formula; system; functional; remark; Rice-Wang change in work of separation per solute atom, solute on the TiN fracture surface (negative if embrittling) [eV]
vanadium segregated at the Mo(001)∥TiN(001) coincidence interface; one solute atom per 0.79 nm², matched at 8:9 surface cells, rotated by 45°, TiN strained by -0.7% and -0.7%; PBEsol; "the same calculation in r2SCAN missed its lab check; an idealized interface, with no sites tried inside the TiN"; 3.88